Calculated properties

shandite Ni3Pb2S2
functional: PBE
density: 8.444 g/cm³
mean distance to the nearest neighbour: 2.369 Å
lattice constant a: 5.690 Å
lattice constant c: 13.77 Å
mean distance from the Pb site to its first shell of neighbours: 2.879 Å
experiment: density 8.867 g/cm³ (shandite (β), 298 K, X-ray density), a = 5.576, c = 13.658 Å (shandite)

Al4PSb3 [Pmm2], +2% biaxial strain in the (001) plane, other dimensions held
functional: PBE+D3
remark: doubtful
hole mass (harmonic mean over directions): 0.357 m_e